Calculated properties

compound, symmetry, case, method, result
AgCuCdSiS4, "I-4, No. 82", "Au atom occupying a Cd lattice site (AuCd), 1 in 4", r2SCAN+rVV10, energy of substitution 2.0 eV
Mo2Co3Si4, Imm2, "(100) surface, 7.7 Å film", PBEsol+DMFT, largest long-lived d-shell local moment in the paramagnetic state 0.257 Bohr magnetons; largest equal-time local magnetic moment of any d shell 1.840 Bohr magnetons; quasiparticle mass renormalization 1.211